GGA-PBEsol predicts that orthorhombic Cu2SiSeTe2 [Cmc2_1] (remark: doubtful: the gap is so narrow that the bands may be inverted) has an electron effective mass m* of 0.39 m_0.
DFT-LDA gives substitutional Na (Na_V) in body-centered cubic vanadium (1 in 32) (remark: doubtful: it includes the strain energy of another functional's geometry) an energy of substitution of 3.8 eV.
MACE-MPA-0 (machine-learned potential) predicts that a Co-for-Pd substitution (Co_Pd) (8-fold site) in rhombohedral Pd4Ti3 [R-3] (1 in 16) has an energy of substitution of 0.1 eV.
DFT-LDA predicts that a film with its surfaces parallel to the (110) planes of CuSr2 (about 8 Å thick, with Au for the outermost Cu) has a workfunction of 2.8 eV.
SevenNet-l3i5 (machine-learned potential) predicts that a (0001)-oriented surface of rhombohedral PtRu6 [R-3m] (15.4 Å film) has a specific surface energy of 2.6 J m⁻².
GGA-PBEsol predicts that Hf2Ni4ZnIn [P-3m1] has a ΔH_f of -0.4 eV per atom.
vdW-DF-cx predicts that RbLi2Br2Cl [Imm2] has a cell volume per atom of 26 Å^3/atom.
MS-B86bl gives a neutral Sn vacancy in MgIn2SnO6 [R3] (40-atom cell, from the pure elements) (remark: doubtful: it includes the strain energy of another functional's geometry) a formation energy E_f of 10.3 eV.
r2SCAN+SOC gives a (100)-oriented surface of tetragonal AgPtSc [P4/nmm] (8.7 Å film) (remark: doubtful: it includes the strain energy of another functional's geometry) a specific surface energy of 1.6 J m⁻².
DFT-LDA gives a (001)-oriented surface of orthorhombic scandium(III) sulfide (Sc2S3) [Fddd] (5.5 Å film) (remark: doubtful: it includes the strain energy of another functional's geometry) a specific surface energy of 0.8 J m⁻².
r2SCAN+SOC gives a (101)-oriented surface of tetragonal Ir2Mo [I4_1/amd] (7.6 Å film) a workfunction of 4.9 eV.
PET-OMat-S (machine-learned potential) gives a (100)-oriented surface of tetragonal Cu3Au4 [I4/mmm] (7.3 Å film) a specific surface energy of 1.1 J m⁻².
GGA-PBEsol gives tetragonal SnCs2Cl2At2 [I4/mmm] (remark: without LO-TO splitting) a highest phonon wavenumber at q = 0 (without LO–TO splitting) of 109 1/cm.
GGA-PBEsol predicts that a Li-for-Cu substitution (Li_Cu) in hexagonal Al3Cu2Ba [P6/mmm] (1 in 12) has an energy of substitution of 0.1 eV.
GGA-PBEsol predicts that a neutral Sc-on-In antisite (site 3 of 4) in ScIn7N8 [C2/m] (32-atom cell, from the pure elements) has a formation energy E_f of -4.1 eV.
SevenNet-0 (machine-learned potential) gives a (11-20)-oriented surface of rhombohedral Ru3Ti2Sb2 [R3m] (10.9 Å film) a specific surface energy of 1.0 J m⁻².
optB88-vdW gives a (010)-oriented surface of orthorhombic Pt2YCa [Amm2] (9.6 Å film) (remark: doubtful: it includes the strain energy of another functional's geometry) a specific surface energy of 1.5 J m⁻².
r2SCAN+D3(BJ) predicts that a Sb-for-Se substitution (Sb_Se) (site 2 of 2) in 4Hb-tantalum diselenide (1 in 32) (remark: doubtful: the cells may differ in a second way, such as a distortion that only some of them made, so their differences needn't come from the stated change) has an energy of substitution of 2.2 eV.
GGA-PBEsol predicts that a neutral Cu-on-Nb antisite (14-fold site) in Nb3Ru4Cu [I4/mmm] (32-atom cell, from the pure elements) has a formation energy E_f of 1.1 eV.
GGA-PBEsol predicts that the (110) surface of MgZrZn2 [Fm-3m] (6.9 Å film) has a specific surface energy of 1.4 J m⁻².
PET-OMat-S (machine-learned potential) gives a neutral H interstitial in K2MgCoH6 [P-3] (30-atom cell, from the pure elements) a formation energy E_f of -0.3 eV.
rVV10 predicts that a Sb-for-Pt substitution (Sb_Pt) (next to 3 Pt and 3 Te) in rhombohedral Pt2Te3 [R-3m] (1 in 16) has an average DOS within approximately ±0.4 eV of the Fermi level of 0.440 states/eV per atom.
GGA-PBEsol gives a neutral native Hf interstitial (Hf_i) in hexagonal Pt3Ti2Hf3 [P6_3/mcm] (32-atom cell, from the pure elements) a formation energy E_f of 3.2 eV.
HSE06 hybrid DFT predicts that a neutral vacancy on the Ge sublattice (V_Ge) in trigonal SnGeSi10 [P3m1] (48-atom cell) has a calculated electronic gap between occupied and empty levels of 0.000 eV.